DFT results

| Crystal | Space group | Theory | Remark | Result |
|---|---|---|---|---|
| LiBa2CuSb2 | P-6m2 | PET-MAD-S 1.6+D3(BJ) (machine-learned potential) | without LO-TO splitting | highest optical phonon frequency at Γ 375 cm⁻¹ |
| AlRu | R$\bar{3}$m | HSE06 | - | density of states within about 0.4 eV of the Fermi energy 0.575 states/eV per atom |